Calculated properties

We ran r2SCAN on dicesium sodium hexacyanocobaltate (P2$_1$/c, #14) and found that its shear modulus G is 8.0 GPa, its modulus of elasticity is 21.3 GPa, its Poisson's ratio ν is 0.34, its density is 2.70 g/cm^3, its hydrostatic bulk modulus is 21.7 GPa and its universal anisotropy index (5G_V/G$_R$ + K$_V$/K$_R$ − 6) is 1.0.

When beta-sodium manganese(III) oxide is calculated with r2SCAN+U, the Mn quadrupolar coupling magnitude is 22.9 MHz and the highest Mn NQR frequency is 6.37 MHz.

We ran r2SCAN on A15 Zr$_3$Au and found that its shear modulus G is 55.6 GPa, its modulus of elasticity is 145 GPa, its Poisson's ratio ν is 0.31, its density is 9.35 g/cm^3, its hydrostatic bulk modulus is 124 GPa and its universal anisotropy index (5G_V/G$_R$ + K$_V$/K$_R$ − 6) is 0.49.

We ran r2SCAN+U shifted to the HSE06 gap on K$_6$Na$_2$MnW$_6$O$_{24}$·12H$_2$O (R-3m, #166) and found that its energy at which direct absorption first reaches 1 per micrometre is 4.03 eV, its calculated absorption threshold measured from the band-gap energy is 0.02 eV, its energy at which direct absorption first reaches 10 per micrometre is 4.05 eV, its α$_{dir}$(589 nm) is 0.00 per μm and its theoretical maximum power conversion efficiency of a 0.5 μm thick solar cell from direct absorption is 0.0 %.

When NbVMo$_4$ (P4/mmm, #123) is calculated with r2SCAN, the electric field gradient (EFG) V$_{zz}$ at niobium nuclei is 1.29 ×10²¹ V/m², the EFG asymmetry parameter η at the Nb site is 0.00, the Nb quadrupolar coupling magnitude is 10.0 MHz, the highest Nb NQR frequency is 1.67 MHz, the electric field gradient (EFG) V$_{zz}$ at vanadium nuclei is -0.61 ×10²¹ V/m² and the EFG asymmetry parameter η at the V site is 0.00.

We ran r2SCAN+rVV10 on RbCuRuCl6 (rubidium copper ruthenium chloride) (C2) and found that its hole effective density of states (Nv) at 300 K is 6.3e+20 cm⁻³, its ΔE to next VB (same spin) is 0.02 eV and its energy separation between the spin-up and spin-down valence-band maxima is 0.30 eV.

When Sr$_3$La$_3$Au$_4$ (Amm2, #38) is calculated with r2SCAN, the ⟨q$_{Bader}$⟩(Sr) is 1.04 e, the ⟨q$_{Bader}$⟩(La) is 1.30 e and the ⟨q$_{Bader}$⟩(Au) is -1.76 e.

When Pt$_2$AuAl (P4/mmm, #123) is calculated with r2SCAN, the plasma energy is 7.14 eV, the rms band velocity at the Fermi level is 11.3 ×10⁵ m/s, the ρ$_{0λ}$ product is 11.1 ×10⁻¹⁶ Ω m², the minimum plasma frequency is 6.64 eV, the Drude plasma energy (maximum over directions) is 8.06 eV and the ρ × λ (best axis) is 8.48 ×10⁻¹⁶ Ω m².